| Crystal | Space group | Case | Functional | a_iso(¹⁴N) [MHz] | Dipolar hyperfine coupling T of ¹⁴N (A∥ = A_iso + 2T) [MHz] | ¹⁴N quadrupole coupling constant e²qQ/h [MHz] | Asymmetry parameter η | Site spin magnetisation (Voronoi-cell integration) [electrons] | PAW-sphere s spin population of the atom [electrons] |
|---|---|---|---|---|---|---|---|---|---|
| wurtzite AlN | P63mc | Ru on Al's site, charge +2, spin 1/2, about Cs symmetry, nucleus: N with 3 Al at 1.95 to 1.96 Å and 1 Ru at 1.96 Å, 1.96 Å from the atom with the most spin | hybrid DFT (HSE06) | 0.07 | 4.02 | 2.63 | 0.52 | 0.052 | 0.001 |
| wurtzite GaN | P63mc | Fe on Ga's site next to S on N's site, charge +1, spin 5/2, about C3v symmetry, nucleus: N with 1 Fe at 1.93 Å and 3 Ga at 1.94 to 1.96 Å, 1.93 Å from the atom with the most spin, mean of 3 alike | hybrid DFT (HSE06) | 4.04 | 0.89 | -1.05 | 0.33 | 0.182 | 0.008 |